Computed values

α-quartz SiO2 (P3221), Sn on Si's site next to a vacancy of O, charge +1, spin 1/2, about C1 symmetry, nucleus: O with 1 Si at 1.60 Å and 1 Sn at 1.95 Å, 1.95 Å from the atom with the most spin | DFT-HSE06 (remark: this charge is never the stable one) | net p spin on the atom (in its PAW sphere) 0.106 electrons